Calculated properties

Compound  Symmetry  Method  Im ε_inter at ħω = 0.5 eV  Im ε_inter at ħω = 0.75 eV  Im ε_inter at ħω = 1 eV  Im ε_inter at ħω = 1.25 eV  Im ε_inter at ħω = 1.5 eV  Im ε_inter at ħω = 2 eV
Pd12AuSn3  P4/mmm  r2SCAN meta-GGA  97  65  41  45  37  23